Simulation summary

Q: What does LC-ωPBE-D3(BJ)/SMD//B3LYP-D4 give for H2SO5-mediated oxidation of the SiGe model compound Ge(SiH3)3–H at the Ge–H bond in water (3 further explicit waters, etchant at 1 mol/L, its parts already together, one-step oxidation) (remark: this method missed its lab check; the change with temperature is unreliable; B3LYP-D4 and ωB97M-V disagree, so the saddle may be misplaced; ωB97M-V's barriers for Ge and SiGe are far above those from measured etch rates)?
A: The log10(k_Eyring/s⁻¹) per bond at 80 °C with 1 mol/L pre-associated etchant is -9.0 and the log10(k_Eyring/s⁻¹) per bond at 130 °C with 1 mol/L pre-associated etchant is -7.3.

Task: estimate the r2SCAN-D4/SMD//B3LYP-D4 result for the aqueous cleavage of the Si-O bond of Si(OSiH3)2(OH)-OH (a cluster model of SiO2) by HF with H3PO4 (3 further explicit waters, etchant at 1 mol/L, its parts already together, associative path) (remark: this method missed its lab check; the change with temperature is unreliable).
Answer: log10(k_Eyring/s⁻¹) per bond at 80 °C with 1 mol/L pre-associated etchant 3.6 and log10(k_Eyring/s⁻¹) per bond at 160 °C with 1 mol/L pre-associated etchant 3.1

Task: estimate the LC-ωPBE-D3(BJ)/SMD//B3LYP-D4 result for Si(CH3)(OH)2–OSiH3 + F⁻(aq) (Si–O cleavage, low-k OSG cluster model) (1 further explicit water, etchant at 1 mol/L, associative path) (remark: this method missed its lab check; the change with temperature is unreliable; with so few waters the barrier may be far off).
Answer: log₁₀(k_TST/s⁻¹) per bond (80 °C, [etchant] = 1 M) 5.9

Q: What does PBE0-D3(BJ)/SMD//B3LYP-D4 give for the aqueous cleavage of the Si-N bond of SiH3-NHSiH3 (a cluster model of hydrogen-rich nitride or polysilazane) by F⁻ (3 further explicit waters, etchant at 1 mol/L, associative path) (remark: this method missed its lab check; the change with temperature is unreliable; rough, as its top isn't a saddle; ωB97M-V's Si-N barriers are far below those from measured etch rates)?
A: The log₁₀(k_TST/s⁻¹) per bond (80 °C, [etchant] = 1 M) is -0.5.

Task: estimate the ωB97M-V/C-PCM//B3LYP-D4 result for Si(OH)3–CH3 + F⁻(aq) (Si–C cleavage, low-k OSG cluster model) (6 further explicit waters, etchant at 1 mol/L, associative path) (remark: this method missed its lab check; the change with temperature is unreliable).
Answer: log₁₀(k_TST/s⁻¹) per bond (80 °C, [etchant] = 1 M) -10.8

Q: What does ωB97M-V/C-PCM//B3LYP-D4 give for Si–Si bond scission by OH⁻ in water for the silicon model cluster Si(SiH3)2(OH)–SiH3 (4 further explicit waters, etchant at 1 mol/L, associative path) (remark: this method missed its lab check; the change with temperature is unreliable)?
A: The log₁₀(k_TST/s⁻¹) per bond (80 °C, [etchant] = 1 M) is 6.2.

Q: What does ωB97M-V/SMD//B3LYP-D4 give for the cleavage of the Sc–N bond by HCl in water for the Sc(OH)2(H2O)-NHSc(OH)2(H2O) cluster model of ScN (3 further explicit waters, etchant at 1 mol/L, its parts already together, a path on which the metal first binds the new group) (remark: this method missed its lab check; the metal has fewer neighbors than in many solids, so may react far more easily than its film; the metal may hold too few waters; ωB97M-V's barriers on metals are below measured ones; forms with a further bridge, which can be much lower, were left out)?
A: The log10(k_Eyring/s⁻¹) per bond at 25 °C with 1 mol/L pre-associated etchant is 1.0.

Task: estimate the DLPNO-CCSD(T)/CBS//B3LYP-D4 plus ωB97M-V/SMD solvation result for SiH3-SiH3 as a silicon cluster model, Si-Si bond oxidized by Cl2(aq) (3 further explicit waters, etchant at 1 mol/L, one-step oxidation) (remark: this method missed its lab check; the change with temperature is unreliable).
Answer: log₁₀(k_TST/s⁻¹) per bond (80 °C, [etchant] = 1 M) -3.4

Task: estimate the LC-ωPBE-D3(BJ)/SMD//B3LYP-D4 result for the aqueous cleavage of the Ge-O bond of Ge(OH)3-OSiH3 (a cluster model of SiGe's oxide) by HF2⁻ (6 further explicit waters, etchant at 1 mol/L, associative path) (remark: this method missed its lab check; the change with temperature is unreliable).
Answer: log₁₀(k_TST/s⁻¹) per bond (80 °C, [etchant] = 1 M) 4.8

Task: estimate the LC-ωPBE-D3(BJ)/SMD//B3LYP-D4 result for the aqueous-phase hydrolysis of the Si-O linkage by water in the Si(OH)2F-OSiH3 cluster representing SiO2 (2 further explicit waters, in pure water, associative path) (remark: this method missed its lab check; the change with temperature is unreliable).
Answer: log10 of the per-bond transition state theory rate in s⁻¹ at 80 °C in pure H2O 2.2 and log10 of the per-bond transition state theory rate in s⁻¹ at 160 °C in pure H2O 2.3

Task: estimate the r2SCAN-D4/SMD//B3LYP-D4 result for the aqueous oxidation of the Si-Si bond of SiF-Si at a corner of a ten-atom cage cut from silicon and capped with H, as on a (111) face (a cluster model of silicon) by H2O2 with F⁻ (3 further explicit waters, etchant at 1 mol/L, its parts already together, multistep oxidation) (remark: this method missed its lab check; the change with temperature is unreliable).
Answer: log10(k_Eyring/s⁻¹) per bond at 80 °C with 1 mol/L pre-associated etchant 2.4

Q: What does r2SCAN-D4/SMD//B3LYP-D4 give for the aqueous cleavage of the Si-Si bond of Si(SiH3)(OH)2-SiH3 (a cluster model of silicon) by water (4 further explicit waters, in pure water, direct path with no adduct) (remark: this method missed its lab check; the change with temperature is unreliable)?
A: The log10 of the per-bond transition state theory rate in s⁻¹ at 80 °C in pure H2O is -0.4 and the log10 of the per-bond transition state theory rate in s⁻¹ at 160 °C in pure H2O is 0.1.